First-principles data

According to r2SCAN+rVV10, the reaction Si-CH3 + NH3 → Si-NH2 + CH4 of one molecule with one Si-CH3 bond in hydrogenated amorphous SiC with 42 atomic percent hydrogen (simulated as Si<sub>40</sub>C<sub>44</sub>H<sub>60</sub>) (at one 1.89 Å bond picked as typical, with the attacked Si bonded to 4 C, and the leaving C to 3 H and 1 Si at angles of 111°, 111° and 112° to the bond) (remark: not checked against measurements; the glass is a bond-switching model) has an energy of the pre-reaction complex relative to the gas-phase molecule and the bare glass of 0.43 eV.
At the PBE0-D3(BJ) on r2SCAN+rVV10 geometries level, the reaction Si-O + HCl → Si-Cl + H-O of one molecule with one Si-O bond in low-k organosilicate glass (SiCOH) with a 2:3 CH3:Si ratio (Si<sub>27</sub>C<sub>18</sub>O<sub>45</sub>H<sub>54</sub> supercell) (at one 1.62 Å bond picked as typical, with the attacked Si bonded to 4 O, and the leaving O to 2 Si at an angle of 145° to the bond) (remark: not checked against measurements; the glass is a bond-switching model) shows an energy of the pre-reaction complex relative to the gas-phase molecule and the bare glass of -0.37 eV.
According to PBE0-D3(BJ) on r2SCAN+rVV10 geometries, the reaction Si-O + HF → Si-F + H-O of one molecule with one Si-O bond in glassy SiO<sub>2</sub> (at one 1.62 Å bond picked for a low transition state, with the attacked Si bonded to 4 O, and the leaving O to 2 Si at an angle of 128° to the bond) (remark: not checked against measurements; a learned potential made the glass) has an energy of the pre-reaction complex relative to the gas-phase molecule and the bare glass of -0.35 eV.
According to r2SCAN on r2SCAN+rVV10 geometries, the reaction Si-H + CH3OH → Si-OCH3 + H2 of one molecule with one Si-H bond in hydrogenated amorphous silicon carbonitride (SiCN:H) with 39% H (modelled as Si36N22C28H54) (at one 1.49 Å bond picked for a low product, with the attacked Si bonded to 1 H, 1 N and 2 C, and the leaving H to 1 Si) (remark: not checked against measurements; the glass is a bond-switching model) has an energy of the pre-reaction complex relative to the gas-phase molecule and the bare glass of -0.29 eV.
According to PBE0-D3(BJ) on r2SCAN+rVV10 geometries, the reaction Si-O + NH3 → Si-NH2 + H-O of one molecule with one Si-O bond in amorphous organosilica (SiCOH) with a quarter of its siloxane linkages replaced by Si-CH<sub>2</sub>-Si (represented by Si<sub>32</sub>C<sub>16</sub>O<sub>48</sub>H<sub>32</sub>) (at one 1.64 Å bond picked as typical, with the attacked Si bonded to 2 O and 2 C, and the leaving O to 2 Si at an angle of 131° to the bond) (remark: not checked against measurements; the glass is a bond-switching model) has an energy of the pre-reaction complex relative to the gas-phase molecule and the bare glass of -0.26 eV.
At the PBE0-D3(BJ) on r2SCAN+rVV10 geometries level, the reaction Si-H + HBr → Si-Br + H2 of one molecule with one Si-H bond in hydrogenated amorphous silicon nitride (SiN:H) with 20% H (modelled as Si44N62H26) (at one 1.48 Å bond picked for a low product, with the attacked Si bonded to 1 H and 3 N, and the leaving H to 1 Si) (remark: not checked against measurements; the glass is a bond-switching model) shows an energy of the pre-reaction complex relative to the gas-phase molecule and the bare glass of -0.79 eV.
At the r2SCAN on r2SCAN+rVV10 geometries level, the reaction Si-Si + H2O → Si-OH + H-Si of one molecule with one Si-Si bond in hydrogenated amorphous silicon (a-Si:H) containing 10% hydrogen (H<sub>12</sub>Si<sub>108</sub> supercell) (at one 2.34 Å bond picked as typical, with the attacked Si bonded to 4 Si, and the leaving Si to 4 Si at angles of 106°, 106° and 109° to the bond) (remark: not checked against measurements; a learned potential made the glass; some cells of the glass have a lower form) shows an energy of the pre-reaction complex relative to the gas-phase molecule and the bare glass of 1.28 eV.
At the r2SCAN on r2SCAN+rVV10 geometries level, the reaction Si-N + HF → Si-F + H-N of one molecule with one Si-N bond in glassy Si<sub>4</sub>O<sub>5</sub>N<sub>2</sub> (at one 1.73 Å bond picked as typical, with the attacked Si bonded to 2 O and 2 N, and the leaving N to 3 Si at angles of 131° and 131° to the bond) (remark: not checked against measurements; a learned potential made the glass) shows an energy of the pre-reaction complex relative to the gas-phase molecule and the bare glass of -0.37 eV.
According to r2SCAN+rVV10, the reaction B-C + H2O → B-OH + H-C of one molecule with one B-C bond in amorphous SiBCN with 8% H (modelled as Si28B24N54C8H10) (at one 1.6 Å bond picked as typical, with the attacked B bonded to 2 N and 1 C, and the leaving C to 4 B at angles of 108°, 118° and 119° to the bond) (remark: not checked against measurements; the glass is a bond-switching model; this glass's gap and easiest reactions may be those of defects) has an energy of the pre-reaction complex relative to the gas-phase molecule and the bare glass of -0.56 eV.
At the PBE0-D3(BJ) on r2SCAN+rVV10 geometries level, the reaction Hf-O + H2 → Hf-H + H-O of one molecule with one Hf-O bond in glassy HfSiO<sub>4</sub> (at one 2.06 Å bond picked as typical, with the attacked Hf bonded to 6 O, and the leaving O to 3 Hf at angles of 111° and 115° to the bond) (remark: not checked against measurements; a learned potential made the glass; the search is unsure in glasses with a metal) shows an energy of the pre-reaction complex relative to the gas-phase molecule and the bare glass of -0.05 eV.
According to rev-vdW-DF2 on r2SCAN+rVV10 geometries, the reaction Hf-O + H2O → Hf-OH + H-O of one molecule with one Hf-O bond in glassy HfO<sub>2</sub> (at one 2.2 Å bond picked as typical, with the attacked Hf bonded to 6 O, and the leaving O to 4 Hf at angles of 99°, 102° and 105° to the bond) (remark: not checked against measurements; a learned potential made the glass; other bonds change too; the search is unsure in glasses with a metal) has an energy of the pre-reaction complex relative to the gas-phase molecule and the bare glass of -1.09 eV.
At the PBE0-D3(BJ) on r2SCAN+rVV10 geometries level, the reaction Si-O + H2O → Si-OH + H-O of one molecule with one Si-O bond in amorphous Si2N2O (at one 1.64 Å bond picked as typical, with the attacked Si bonded to 1 O and 3 N, and the leaving O to 2 Si at an angle of 114° to the bond) (remark: not checked against measurements; a learned potential made the glass; other bonds change too) shows an energy of the pre-reaction complex relative to the gas-phase molecule and the bare glass of -0.12 eV.
At the r2SCAN+rVV10 level, the reaction Si-CH3 + HCl → Si-Cl + CH4 of one molecule with one Si-CH3 bond in organosilicate glass (SiCOH) with one methyl group to each Si (modelled as Si22C22O33H66) (at one 1.84 Å bond picked as typical, with the attacked Si bonded to 3 O and 1 C, and the leaving C to 3 H and 1 Si at angles of 110°, 111° and 112° to the bond) (remark: not checked against measurements; the glass is a bond-switching model) shows an energy of the pre-reaction complex relative to the gas-phase molecule and the bare glass of -0.44 eV.